1. clean Si0.25Ge0.75(001)-2×1, band of the umbrella of SiH3 bonded to Si (one mode per cell) at the reacting site after the step SiH4(g) → SiH3* + H* (at the two atoms of one dimer (bare Si and bare Si)), computational cell 2.5 nm² in area: r2SCAN+rVV10 (remark: not checked against measurements; this method's intensities are noisy on Si and Ge, and weak ones by twofold or more; the product may have lower forms) infrared intensity (per cell, field normal to the surface) 120 km/mol
2. step *Ru(acac)3 + *O → *Ru(CH$_3$C(O)CHC(CH$_2$)O)(acac)2 + *OH on the (10$\bar{1}$5) facet of ruthenium, acac: acetylacetonate: optB88-vdW//rev-vdW-DF2 (remark: this method puts whole depositions too far uphill) reaction energy (each species adsorbed separately) -0.31 eV
3. BCl$_3$/Ti(0001), clean surface, adsorbed as the whole molecule, 0.84 per square nanometre: vdW-DF2 (remark: at best metastable, as a reacted form is lower in r2SCAN+rVV10) shortest bond from adsorbate Cl to surface Ti 2.55 Å
4. Si, silver on a lattice site, charge 0, spin 1/2, about Cs symmetry, nucleus: Si with 4 Si at 2.35 to 2.36 Å, 3.78 Å from the atom with the most spin, mean of 4 alike: PBEsol on HSE06 geometries (remark: not the lowest state that a search found; not HSE06's ground state; may be spin-contaminated; sensitive to the k-mesh) net spin on the atom (in its Voronoi cell) 0.030 electrons
5. adsorbate-free Mo(110), reaction WCl4* → WCl3* + Cl* (further dissociation; following WCl5 → WCl4* + Cl*; the grafted W is bonded to four Mo of the surface), slab model with a 1.12 nm² lateral cell: RPBE//r2SCAN+rVV10 (remark: not checked against measurements) reaction energy (to the product, at the best site found) 0.13 eV
6. amorphous indium gallium zinc oxide with an atomic ratio of In:Ga:Zn = 2:1:2, O atom (bonded to 2 In, 1 Ga and 1 Zn; to 2 In and 2 Zn without the defect; 3.59 Å from the defect) at interstitial H (charge +1; as a hydroxyl; nearest metals Ga at 2.3 Å, Zn at 2.4 Å, Ga at 2.5 Å, Ga at 2.9 Å and In at 3.3 Å): HSE06 on r2SCAN geometries (remark: such values missed their lab check; a learned potential made the glass; includes a lasting rearrangement of the glass) quadrupole coupling C_Q of ¹⁷O 3.75 MHz
7. interstitial K in porous organosilicate glass (SiCOH) (methyl:Si ratio 2:3), q = 0, average of the lowest-energy sites of the cells: r²SCAN (remark: the glass is a bond-switching model; charge or spin leaves the guest in some cells) Bader charge of K 0.42 e, net spin moment 1 μB
8. (110) face of germanium capped with hydrogen atoms, reaction SiCl2(g) + H* → SiHCl2* (insertion in a surface bond) at a surface Ge atom, slab model with a 1.36 nm² lateral cell: ωB97M-V//r2SCAN+rVV10 with a CCSD(T) cluster correction (remark: not checked against measurements) activation barrier (from the adsorbed state) 0.77 eV, transition-state energy (relative to the separated reactants) 0.35 eV, reverse barrier 2.36 eV
9. ordered Sc$_{0.125}$Al$_{0.875}$N (No. 8), oxygen interstitial, alloy with ordered site occupancies: r2SCAN with HSE06 band edges (remark: a lower state may be missing) zero phonon line (hole capture at charge -2) 2.93 eV, relaxation energy (hole capture at charge -2) 1.54 eV, emission width at 300 K (hole capture at charge -2) 0.71 eV
10. surface reaction Al(CH$_3$)$_3$* + CuCl* ⟶ Al(CH$_3$)$_3$Cl* + Cu* on the Al-terminated (001) slab of θ-phase CuAl$_2$: rev-vdW-DF2 (remark: this method missed its lab check) activation barrier from the separately adsorbed reactants 0.39 eV
11. gaseous NbOCl2, name: dichlorooxoniobium: binary-encounter-Bethe (BEB) theory on Hartree-Fock orbitals with an ωB97M-V threshold (remark: not checked against measurements; Hartree-Fock's electronic state may differ from DFT's) electron-impact ionization rate coefficient (Maxwellian electrons, kT = 2 eV) 1.8e-16 m³/s, electron-impact ionization rate coefficient (Maxwellian electrons, kT = 3 eV) 1.7e-15 m³/s, electron-impact ionization rate coefficient (Maxwellian electrons, kT = 5 eV) 1.3e-14 m³/s, electron-impact ionization rate coefficient (Maxwellian electrons, kT = 10 eV) 7.1e-14 m³/s
12. short-circuited Mo(110)/Hf$_{0.5}$Zr$_{0.5}$O$_2$(001)/Mo(110) capacitor with a polar Pca2_1 film, 8 cation planes thick, ordered alloy, bcc Mo strained to fit the film, abrupt single-domain model, polarization counted from cubic fluorite, with 1 O added for each outermost cation at its top interface, polarized toward the top interface: r2SCAN+rVV10 (remark: the same calculation in HSE06 missed its lab check) electron barrier (interface that the polarization points away from) 1.57 eV, electron barrier (interface that the polarization points toward) 1.55 eV, hole barrier (interface that the polarization points away from) 3.04 eV, hole barrier (interface that the polarization points toward) 3.06 eV
13. breaking of the Si-O bond in a cluster model of SiO$_2$, Si(OH)F$_2$-OSiH$_3$, on reaction with F⁻ in the aqueous phase, extra explicit waters: 6, etchant: 1 M, mechanism: associative: PBE0-D3(BJ)/SMD//B3LYP-D4 (remark: this method missed its lab check; in ωB97M-V/SMD it lies below a neighboring minimum, so is no barrier from that side) Gibbs energy of the first transition state relative to the separated reactants (Si-F forms, 25 °C) 12.7 kJ/mol, Gibbs energy of the third transition state relative to the separated reactants (H transfer, 25 °C) 28.6 kJ/mol, Gibbs energy of the fourth transition state relative to the separated reactants (H transfer, 25 °C) 30.4 kJ/mol
14. H-passivated Si(001)-(2×1) with −1.5% biaxial in-plane strain, reaction C (second layer) + Si (top layer) → C (top layer) + Si (second layer) (direct exchange between the top two layers; the two bonded atoms swap places directly, with no adatom or vacancy to help), slab model with a 2.29 nm² lateral cell: HSE06-D3(BJ)//r2SCAN+rVV10 (remark: not checked against measurements) reaction energy -0.37 eV
15. amorphous InGaZnO$_4$, O atom (bonded to 1 In, 1 Ga and 1 Zn; 3.11 Å from the defect) at an O vacancy holding two H (charge +2; as one H on metal and a hydroxyl; the missing O was bonded to 3 In; nearest metals In at 2.0 Å, In at 2.1 Å, In at 2.3 Å, Zn at 3.1 Å and In at 3.2 Å): r²SCAN (remark: not checked against measurements; a learned potential made the glass; without the cell's charged background, about 0.2 eV higher per unit of positive charge; with the core hole its sign may differ) initial-state O 1s binding-energy shift (relative to its element's mean in the defect-free film) -0.24 eV, initial-state O 1s binding-energy shift (relative to the same atom without the defect) -0.05 eV
16. amorphous SiO$_2$ with 4.1×10¹⁴ OH/cm², reaction O-H* + MoOCl4 → O-MoOCl3* + HCl at a full inhibitor layer of butylphosphonic acid (bound by BuPO3H2 + OH* → PC4H10O3* + H2O; 3.4 per nm²), 1.45 nm² supercell, gas pressure 10 Pa: transition-state theory on optB88-vdW//r2SCAN+rVV10 (remark: not checked against measurements; from a constrained structure, not a true saddle; one patch of a glass that a learned potential made; the slab has a lower form; the true top may be higher; with estimated vibrations) log10 of the rate constant of the reaction from the adsorbed state in s⁻¹ (400 °C) -9.6